At the DD-PBE0 on HSE06 geometries level, a C substitutional on N next to an O substitutional on N in AlN (charge -1, spin 1/2, about Cs symmetry, nucleus: Al with 4 N at 1.87 to 1.90 Å, 3.13 Å from the atom with the most spin, mean of 2 alike) (remark: this charge is never the stable one; the isotropic part lacks core polarization) shows a ²⁷Al Fermi contact coupling A_iso of 29.1 MHz and a ²⁷Al anisotropic hyperfine constant b (A∥ = a + 2b) of 1.24 MHz. At the r2SCAN on HSE06 geometries level, a Tc substitutional on Al in α-Al₂O₃ (space group #167) (charge +1, spin 3/2, about C3 symmetry, nucleus: Al with 6 O at 1.84 to 1.99 Å, 3.56 Å from the atom with the most spin, mean of 3 alike) (remark: the isotropic part lacks core polarization) shows a ²⁷Al Fermi contact coupling A_iso of 3.77 MHz and a ²⁷Al anisotropic hyperfine constant b (A∥ = a + 2b) of 0.72 MHz.